First-principles data

Q: What does PET-OMat-S (machine-learned potential) give for SrPb4Se4S [Immm]?
A: The Hill-averaged shear modulus GH is 23.95 GPa, the Hill Young's modulus EH is 61.22 GPa, the maximum phonon frequency at Γ (simulation cell) is 180.6 cm⁻¹, the ΔE_mix vs. Immm SrPb₄Se₅ and Immm SrPb₄S₅ is 2.028 meV per atom, the Voigt-Reuss-Hill Poisson ratio ν_VRH is 0.278 and the polycrystalline longitudinal sound velocity is 3.321 km s⁻¹.

Task: estimate the HSE06 result for a (100) slab of Co₂Nb₂Rh [No. 127] (6.7 Å thin film).
Answer: E_vac − EF 3.98 eV

Q: What does HSE06 give for the (110) surface of Co2V2O7 [C2/m] (9.8 Å film)?
A: The calculated band gap is 3.28 eV.

Q: What does PBEsol give for GaAlNP [Pmc21]?
A: The θD from elastic constants is 550.3 K.